DFT results

Within PET-OMAD-S (machine-learned potential), trigonal ZrCu₂As₂ [#164] is found to have a volume of 17 Å³ per atom.
Within r2SCAN, the (101) surface of Hf4CuZn [P4/mcc] (5.9 Å film) is found to have a work function of 3.8 eV.
A 2D sheet of ZrTeS₄ was studied in LDA, where its ionization potential equals 6.4 eV.
the (110) tetragonal CuRuNb surface [#107] (thickness t = 11.4 Å) was studied in r2SCAN+D3(BJ)-ATM, where its work function equals 4.6 eV.
Within r2SCAN, CoCr2Te4 [C2/m] is found to have a lattice constant a of 13.54 Å, a lattice constant b of 4.031 Å, a lattice constant c of 6.896 Å, a density of 6.888 g/cm³, a mean distance to the nearest neighbour of 2.713 Å and a β of the conventional cell of 120.4 °.
orthorhombic MgBaGe [#62] was studied in HSE06, where its calculated band gap equals 0.4 eV.
Sn substituting for Ga (Sn_Ga) in GaTi₂C MAX phase (substitution level 1/8) was studied in HSE06, where its substitution energy equals -0.1 eV.
orthorhombic Al₅Ni₂RhCo₂ [#38] was studied in r2SCAN, where its volume equals 12 Å³ per atom.
A neutral Se-on-Te antisite in Zn3Se2Te [P3m1] (24-atom cell, from the pure elements) was studied in HSE06 (remark: doubtful: it includes the strain energy of another functional's geometry), where its formation energy equals -0.7 eV.
Within r2SCAN+rVV10, Al substituting for Ni (Al_Ni) in rhombohedral Ni₂BaAs₂O₈ [#148] (substitution level 1/8) is found to have a net spin moment of the cell of 13.07 μB and a largest spin moment on one atom of 1.621 μB.
Within PET-OMat-S (machine-learned potential), Nb2WCrC2 [P4mm] is found to have a formation energy of -0.3 eV per atom.
Within HSE12, orthorhombic CsCNSe [#62] is found to have a calculated band gap of 5.3 eV.
Within r2SCAN, Cs2MgSn [Cmcm] is found to have a shear modulus (Hill average) of 5.20 GPa, a Young's modulus (Hill average) of 13.57 GPa, a Poisson's ratio (Hill average) of 0.305, a longitudinal speed of sound in a polycrystal of 2.289 km/s, a transverse speed of sound in a polycrystal of 1.213 km/s and an elastic Debye temperature of 111.0 K.
The (101) surface of Y2Pd2Ga [P4/mbm] (11.5 Å film) was studied in HISS, where its calculated band gap equals 0.0 eV.
Within HISS, the (010) triclinic Sn₂VBaF₈ surface [#2] (thickness t = 5.5 Å) is found to have a largest spin moment on one atom of 2.316 μB.
Within r2SCAN+D3(BJ), monoclinic Pt₃TeSe₃S₂ [#8] is found to have a mean distance from S to its 3 nearest neighbours of 2.416 Å and a mean distance from Se to its 3 nearest neighbours of 2.516 Å.
trigonal Mn₄NbZr [#164] was studied in r2SCAN, where its formation energy equals 0.0 eV per atom.
Within r2SCAN, Ni substituting for Rh in MnRhSi [Pnma] (12.5% Ni) is found to have a density of states within about 0.4 eV of the Fermi level of 0.340 states/eV per atom, a spin polarisation near the Fermi level of -32.48 %, a net spin moment of the cell of 29.84 μB and a largest spin moment on one atom of 3.716 μB.
Within HSE12s, the (11-20) surface of Mn4AuC2As [P-6m2] (5.9 Å film) is found to have a density of states within about 0.2 eV of the Fermi level of 0.237 states/eV per atom, a spin polarisation near the Fermi level of 33.84 % and a largest spin moment on one atom of 3.963 μB.
Within HSE06, a neutral W vacancy in TaW2Mo3 [P4/mmm] (24-atom cell) is found to have a density of states within about 0.4 eV of the Fermi level of 0.528 states/eV per atom.
trigonal Bi₂SrO₆ [#162] was studied in vdW-DF, where its hole mass (harmonic mean over directions) equals 3.734 m_e.
A neutral Cr interstitial in CrAlSe3 [Cmc21] (30-atom cell) was studied in r2SCAN, where its net spin moment of the cell equals 24 μB and its largest spin moment on one atom equals 3.846 μB.
the (11-20) trigonal Al₃GaAs₂Sb₂ surface [#156] (thickness t = 10.4 Å) was studied in PBEsol, where its surface energy equals 0.5 J/m².
Within r2SCAN, a neutral He interstitial in RuCoPbO6 [P312] (27-atom cell, from the pure elements) is found to have a formation energy of 0.9 eV.
Within PBEsol, monoclinic PdNi₃Ge₄ [#9] is found to have a formation energy of -0.4 eV per atom.
Within r2SCAN, tetragonal Zr₃Hf₂N₅ [#139] is found to have a density of states within about 0.2 eV of the Fermi level of 0.316 states/eV per atom.
Neutral Nb on the Y site (Nb_Y) in tetragonal SnNbY [#129] (24-atom supercell, elemental reference states) was studied in HSE06 (remark: doubtful: it includes the strain energy of another functional's geometry), where its formation energy equals 1.8 eV.
Within PET-MAD-S 1.6 (machine-learned potential), Sb substituting for Te (Sb_Te) (9-fold site) in monoclinic SnWS₂Te₂ [#8] (substitution level 1/12) (remark: doubtful: it includes the strain energy of another functional's geometry) is found to have a substitution energy of 0.4 eV.
Within PBEsol, Ru substituting for Ir (Ru_Ir) (4-fold site) in tetragonal Ir₅MnMg₂B₂ [#127] (substitution level 1/20) (remark: not the ground state) is found to have a density of states within about 0.4 eV of the Fermi level of 0.395 states/eV per atom, a spin polarisation near the Fermi level of 31.88 %, a net spin moment of the cell of 10.87 μB and a largest spin moment on one atom of 2.753 μB.
the (11-20) hexagonal HNiOCl surface [#186] (thickness t = 6.6 Å) was studied in PBEsol+DMFT, where its largest lasting moment of a d shell in the paramagnet equals 1.886 μB and its largest instantaneous moment of a d shell equals 1.917 μB.
Zn substituting for Cd (Zn_Cd) in monoclinic SnCdAg₂Se₄ [#6] (substitution level 1/4) was studied in vdW-DF2 (remark: doubtful: it includes the strain energy of another functional's geometry), where its substitution energy equals -0.3 eV.
Y3Sc2InN6 [Pmm2] was studied in HSEsol, where its hole mass (harmonic mean over directions) equals 0.415 m_e.